{"compound": "GaAu₂MgBa", "space_group": "I4̄m2, #119", "method": "DFT-HSE06", "DOS within ~0.2 eV of E_F [states/eV per atom]": 0.416}